DFT results

With DFT-HSE06, we obtain for the Ag_Hf defect in ordered Hf0.5Zr0.5O2 [Pc, No. 7] (μ_tot(q = 0) = 1 μB, μ_tot(q = -1) = 0 μB) (remark: the host also self-traps holes; such energies were too low in their lab check) a vertical photoluminescence energy for hole capture at charge -1 of 0.22 eV and a vertical excitation energy from the VBM to the defect level, initial charge state 0 of 2.51 eV.
Calculations on Fe on Zr's site in monoclinic ZrO2 [P21/c] (net spin 4 μB at charge 0 and 5 μB at charge -1) with DFT-r2SCAN (remark: the spin is unsure; such energies were too low in their lab check) yield a vertical optical emission energy, conduction band to defect, charge 0 before capture of 2.32 eV.